Simulation summary

Calculations on a pair made of a substitutional In impurity and a substitutional N impurity in Ge (at the measured lattice, charge -1, spin 1/2, about C3v symmetry, nucleus: Ge with 4 Ge at 2.44 to 2.50 Å, 2.5 Å from the atom with the most spin, mean of 6 alike) with DFT-HSE06 (remark: the cell is far too small for this state; sensitive to the k-mesh) yield a spin density integrated over the atom's Voronoi cell of 0.022 electrons, a s contribution to the site's PAW-sphere spin magnetisation of 0.004 electrons, a p-orbital spin population in the atom's PAW sphere of 0.004 electrons and an atomic d spin population ρ<sub>d</sub> (PAW sphere) of 0.001 electrons.
With r²SCAN+rVV10, we obtain for a gain peak (mostly the O-H stretch of OH bonded to Hf and Si) in the infrared difference spectrum (after less before, reacting groups only, field normal to the surface, 20 cm-1 line width) of the step O-Hf(OMe)3* → O-HfH(OMe)2* + H2C=O (earlier: Hf(OMe)4 monomer binds at O-H and loses OMe as MeOH) on alpha-cristobalite SiO<sub>2</sub> (101) surface carrying 4.9 × 10¹⁴ single silanols/cm² (1.6 nm² cell) (remark: not checked against measurements; the product may have lower forms) an IR intensity increase ΔI per cell, as one line of the same peak height of 2.9 km/mol.
With B3LYP-D4/C-PCM, we obtain for the second intermediate in the aqueous cleavage of the Si-Si bond of SiH2(NH2)-SiH3 (a cluster model of silicon-rich nitride) by F⁻ (3 further explicit waters, etchant at 1 mol/L, associative path; at this point: adduct) a Si-Si bond distance (bond to the leaving group) of 2.355 angstrom, a d(Si–F) of the new bond of 1.758 angstrom and a ∠(new ligand–central atom–leaving group) of 90 °.
Calculations on a C atom (bonded to H and 2 C, and to 2 W of the surface) of intact adsorbed RuCp2 on bare W(110) (coverage 0.88 per nm²) with PBEsol ΔSCF on r²SCAN+rVV10 geometries (remark: its lab check passed, but had no case like this; partly dissociated, with a bond stretched by over 18%) yield a C 1s BE (vs. E<sub>F</sub>, one-point calibration to experiment) of 284.58 eV.
Calculations on Ga on Si's site at the Si core of the 90° Shockley partial in SiC (F-43m) (Burgers vector 1/6⟨112⟩, line along ⟨110⟩, glide plane (111), core structure: glide set, with the double-period reconstruction, one defect per 12.3 Å of line) with DFT-r2SCAN (remark: this method missed its lab check in Si) yield an E<sub>b</sub> to the dislocation (E<sub>b</sub> > 0 attractive), E<sub>F</sub> at midgap, q<sub>core</sub> = +1, q<sub>bulk</sub> = -1 of 0.90 eV, a segregation energy to the dislocation for charge state 0, sign chosen so that positive means attraction of 1.44 eV and a segregation energy to the dislocation for charge state -1, sign chosen so that positive means attraction of 0.59 eV.
With DFT-r2SCAN, we obtain for an O atom (bonded to 1 In and 2 Ga; 3.32 Å from the defect) at an O vacancy with one H 2.3 Å away (charge -1; as H on metal; the missing O was bonded to 1 In and 3 Ga; the metals nearest to the vacant site are Ga at 1.6 Å, Ga at 1.7 Å, Ga at 2.3 Å, In at 2.7 Å and Ga at 3.3 Å) in amorphous oxide of In and Ga in the atomic ratio 1:2 (remark: such values missed their lab check; a learned potential made the glass; metals trap two of the electrons, and in HSE06 such forms are almost never as stable as charge +1) a ¹⁷O quadrupolar coupling constant C_Q of 5.80 MHz and a quadrupolar asymmetry parameter η<sub>Q</sub> of 0.22.
Calculations on gaseous FeH2(CO)4 (name: tetracarbonyldihydridoiron) with binary-encounter-Bethe (BEB) theory on G0W0 levels//ωB97X-D3(BJ) (remark: not checked against measurements) yield a maximum total ionisation cross section by electron impact of 16.2 Å² and an E(σ<sub>max</sub>) for electron-impact ionization of 98 eV.
Calculations on N hopping between interstitial positions in titanium silicide (TiSi<sub>2</sub>) (#63) with DFT-r2SCAN (remark: not checked against measurements; an unconverged hop may be higher) yield a 3D migration energy barrier E<sub>m</sub> without zero-point correction of 1.50 eV and a 3D migration energy barrier E<sub>m</sub> with zero-point correction of 1.47 eV.
Calculations on one CO molecule in amorphous phase of GeS<sub>2</sub> (at one cell's lowest site, centred 2.98 Å from the nearest atom of the undisturbed glass, closest contact C to Ge 2.40 Å) with PBE0-D3(BJ) on r²SCAN+rVV10 geometries (remark: not checked against measurements; a learned potential made the glass) yield a solution energy E<sub>sol</sub> (gas-phase reference, negative = bound) of -0.25 eV.
With r²SCAN+rVV10, we obtain for acetic acid adsorbed on GaN(0001), with three F for every four top Ga atoms (coverage 0.95 per nm², intact) (remark: the slab has an unscreened polarization field; a bond of the surface opens) a shortest bond length between an O atom of the adsorbate and an Ga atom of the surface of 1.97 angstrom, a shortest donor-H-to-acceptor distance in O-H···F hydrogen bonds from the adsorbate of 1.37 angstrom, a largest change in O–H bond distance upon adsorption of 0.107 angstrom, a largest change in C–O bond distance upon adsorption of 0.028 angstrom and a maximum adsorption-induced C–C bond length change of -0.024 angstrom.
Calculations on the gas-phase dissociative ionization e⁻ + Cu(acac)(C2Me2) → Cu(C2Me2)⁺ + acac + 2 e⁻ (C2Me2: 2-butyne, acac: acetylacetonato) with ωB97M-V//ωB97X-D3(BJ) (remark: not checked against measurements) yield a 0 K thermochemical threshold energy of 10.13 eV.
Calculations on acid hydrolysis of the In–As bond in the InAs cluster model In(OH)<sub>2</sub>(H<sub>2</sub>O)-AsH<sub>2</sub> by aqueous H<sub>3</sub>O⁺ (no further explicit waters, etchant at 1 mol/L, hydrolysis) with ωB97M-V/SMD//B3LYP-D4 (remark: this method missed its lab check; the change with temperature is unreliable; the metal has fewer neighbors than in many solids, so may react far more easily than its film; the metal may hold too few waters; with so few waters the barrier may be far off; ωB97M-V's barriers on metals are below measured ones) yield a Gibbs free energy of activation ΔG‡ at 80 °C for the greatest climb from the reactants or any previously reached minimum of 126.6 kJ mol⁻¹, a log10 of the Eyring rate constant per bond (s⁻¹) at 80 °C and 1 M etchant of -5.9, a Gibbs free energy of activation ΔG‡ at 160 °C for the greatest climb from the reactants or any previously reached minimum of 129.6 kJ mol⁻¹ and a log10 of the Eyring rate constant per bond (s⁻¹) at 160 °C and 1 M etchant of -2.7.
With r²SCAN+rVV10, we obtain for an isolated slab with 8 metal-atom layers built from bulk P42/nmc ZrO<sub>2</sub> in the (100) orientation (indexed on a 3.6 × 3.6 × 5.2 Å cell, with 3 × (O added as a peroxide) on each face per 37 Å² cell) (remark: not checked against measurements; only metastable; rough) an E(triplet) − E(singlet) of 3.8 eV.
With DFT-r2SCAN, we obtain for V_N near the Si<sub>3</sub>N<sub>4</sub>/Si(111) interface (4.5 Å into the amorphous Si3N4 from interface 1, at a site bonded to 3 Si) (remark: one site in one model; one charge is only metastable; the same calculation in HSE06 missed its lab check) a (+1/-1) charge transition level above the Si VBM of -0.22 eV and a (0/-1) charge transition level above the Si VBM of -0.68 eV.
Calculations on an O vacancy with added H and F near the interface of SiO2 on the polar faces of 4H-SiC (0.9 Å into the amorphous SiO2 from interface 1, the Si face, (0001), of 4H-SiC against SiO2) with DFT-r2SCAN (remark: one site in one model; shallow levels aren't counted; its depth differs with its charge) yield a stable charge state at the VBM of 4H-SiC of 2 e and a stable charge state at the CBM of 4H-SiC of 0.00 e.
With PW6B95-D3(BJ)//ωB97X-D3(BJ), we obtain for the reactant complex of the gas-phase ligand exchange Sc(MeCp)3 + Al(CH3)3 → Sc(MeCp)2(CH3) + Al(MeCp)(CH3)2 (singlet) (remark: not checked against measurements) a H<sub>rel</sub> (298 K, separated reactants as zero) of -50.1 kJ mol⁻¹.
With DFT-r2SCAN, we obtain for H segregant at the coincidence interface between Ir(111) and β-Si<sub>3</sub>N<sub>4</sub>(0001) (most stable site, one solute atom per 1.60 nm², matched at 25:3 surface cells, rotated by 30°, Si3N4 strained by 3.2% and 3.2%) (remark: an idealized interface, with no sites tried inside the Si3N4) a Voronoi volume of the H solute of 13.4 Å³.
With r²SCAN + Landauer transport, we obtain for Si at the Σ5 (001) twist grain boundary in fcc Ir (substituting for Ir, 1.35 solute atoms per nm²) (remark: this method missed its lab check on pure metals' clean boundaries; may not be converged) a change in specific resistance relative to the clean grain boundary of 0.034 fΩ m², an areal resistance of 0.638 fΩ m², an electron reflection coefficient R (mean) of 56.4 % and a Landauer conductance per unit area of 0.8840 ×10¹⁵ S/m².
Calculations on a freestanding 1.18-nm-thick (111)-oriented thin film of Mo (#229) (13 atomic layers, with 5.8 Cl atoms/nm² adsorbed in an ordered layer on the top face, 300 K, current along [1-21]) with PBEsol on rescaled r²SCAN geometries (remark: not checked against measurements) yield a width-normalized ballistic conductance of 6.80 G₀/nm, a specific ballistic conductance G<sub>b</sub>/A of 0.448 ×10¹⁵ S/m², a (G<sub>bal</sub>/A)/(G<sub>bal</sub>/A)_bulk of 0.351, a conductivity relative to bulk at the same constant relaxation time of 0.117 and a ballistic conductance relative to the clean film along the same crystal direction of 0.885.
Calculations on a pair made of Al substituting for Ge and Si substituting for Ge in quartz-type GeO<sub>2</sub> (charge -1, C1 symmetry) with PBEsol at r²SCAN's lattice yield an average distance between the defect Si atom and 4 neighboring O atoms of 1.636 angstrom and an average distance between the defect Al atom and 4 neighboring O atoms of 1.757 angstrom.
With r²SCAN+rVV10//rev-vdW-DF2, we obtain for the reaction Ni(CH2CHCH2)(Cp)* → Ni(CH2CHCH2)* + (Cp)* on Ni-terminated δ-Ni2Si(100) (axes b < a < c) precovered with 1.9 CH2CHCH2 per nm² (1.05 nm² cell) (remark: the same calculation in rev-vdW-DF2 missed its lab check on clean surfaces' barriers; the layer rearranges into a higher form than its reference, and a lower one may exist) an energy of the activated complex relative to the reactant in the gas phase of -2.05 eV.
With r²SCAN-D4//ωB97X-D3(BJ), we obtain for the gas-phase dissociative ionization e⁻ + In(NH2)(NHtBu)2 → In(NH2)(NHtBu) + NHtBu⁺ (rearranged) + 2 e⁻ (remark: not checked against measurements) a 0 K thermochemical threshold energy of 7.53 eV.
Calculations on Mn substituting for Y in bixbyite O<sub>3</sub>Y<sub>2</sub> (on the Y site with 6 O neighbours at a mean 2.28 Å, net spin 3 μB at charge +1 and 4 μB at charge 0) with r²SCAN + one-dimensional multiphonon theory with HSE06 coupling (remark: the host also self-traps holes; from an extrapolated curve; such values missed their lab check badly, and real capture can be far faster) yield a direct non-radiative multiphonon capture cross-section for holes at 300 K, defect initially in charge state 0 of 2.1e-16 cm².
With HSE06-D3(BJ)//r²SCAN+rVV10 with a ωB97M-V cluster correction, we obtain for the etch step (*Si)2SiF2 + Br(g) → (*Si)SiBrF2 + *Si• (Br• breaking the Si-Si back bond; once the site has reacted with 1 F2) on F-terminated Si(111) with one F per top-layer Si atom (1.15 nm² cell) (remark: not checked against measurements; an adsorbed atom starts beneath the surface; the path was followed in a higher electronic state; without the halogen atom's spin-orbit coupling) a reaction energy ΔE<sub>r</sub> from the isolated reactants to the product of -1.52 eV.